DFT results

At the BEEF-vdW level, BaSiSb2O8 (C2/m, No. 12) (remark: doubtful) shows a hole eff. mass (directional harmonic avg.) of 2.586 m₀.

At the HSE06 level, Pb4SnSe3Te2 (R-3m, No. 166) (remark: doubtful) shows a hole eff. mass (directional harmonic avg.) of 0.111 m₀.

At the AK13 level, MgK2SiTeSe3 (Cm, No. 8) shows a hole eff. mass (directional harmonic avg.) of 1.090 m₀ and an optical transition energy (median) of 7.115 eV.

According to r²SCAN, Pb2HgS2Te (Cm, No. 8) has a hole eff. mass (directional harmonic avg.) of 0.409 m₀, a modulus of rigidity (Hill average) of 12.74 GPa, an E_VRH of 32.50 GPa, a Poisson's ratio (Hill) of 0.275 and a polycrystalline longitudinal sound velocity of 2.351 km s⁻¹.

At the r2SCAN+rVV10 level, BP (P63/mmc, No. 194) (biaxially strained by -1.5% in the (0001) plane) shows a hole eff. mass (directional harmonic avg.) of 0.323 m₀, an energy difference ΔE with respect to the unstrained lattice of 12.78 meV/atom and an avg. in-plane stress (+ = tension) of -7.966 GPa.

At the r2SCAN+D3(BJ) level, HfS3 (Cmcm, No. 63) shows a hole eff. mass (directional harmonic avg.) of 0.911 m₀.

According to rVV10, CClN (I4mm, No. 107) (remark: doubtful) has a hole eff. mass (directional harmonic avg.) of 1.580 m₀.

At the r2SCAN+rVV10 level, InSnCrF6 (P3) (remark: doubtful) shows a hole eff. mass (directional harmonic avg.) of 3.459 m₀, a modulus of rigidity (Hill average) of 13.49 GPa, an E_VRH of 34.21 GPa, an elastic stiffness coefficient c11 of 63.20 GPa, an elastic stiffness coefficient c12 of 38.17 GPa and an elastic stiffness coefficient c13 of 13.01 GPa.

According to PBEsol, Cd2Sc3AlO8 (R-3m, No. 166) (in the Zn2Sc3AlO8 lattice) has a hole eff. mass (directional harmonic avg.) of 0.882 m₀.

According to OFR2, spinel CdAl2O4 (under an applied pressure of 4 GPa) (remark: doubtful) has a hole eff. mass (directional harmonic avg.) of 0.740 m₀.

At the PBEsol level, Mg3MoN4 (Pmn21, No. 31) (biaxially strained by +1.5% in the (010) plane) (remark: doubtful) shows a hole eff. mass (directional harmonic avg.) of 1.739 m₀.

According to HSE06+D3, C6H14N4O6 (P21/c, No. 14) (+4.5% biaxial strain in (100), no Poisson relaxation) (remark: doubtful) has a hole eff. mass (directional harmonic avg.) of 8.732 m₀.

At the r²SCAN level, Bi3NbO7 (C2221) (+2.4% biaxial strain in the (010) plane, other dimensions held) shows a hole eff. mass (directional harmonic avg.) of 1.329 m₀, an energy difference ΔE with respect to the unstrained lattice of 13.77 meV/atom and an avg. in-plane stress (+ = tension) of 6.251 GPa.

According to mBJ, Ruddlesden-Popper Sr2SnO4 (I4/mmm) (at 3 GPa) has a hole eff. mass (directional harmonic avg.) of 1.701 m₀ and an optical transition energy (median) of 10.45 eV.

At the r²SCAN level, KSnAs (P63mc, No. 186) (in the KSnSb lattice) shows a hole eff. mass (directional harmonic avg.) of 0.385 m₀.

According to TASK, LuGaB2O6 (R-3, No. 148) has a hole eff. mass (directional harmonic avg.) of 1.820 m₀.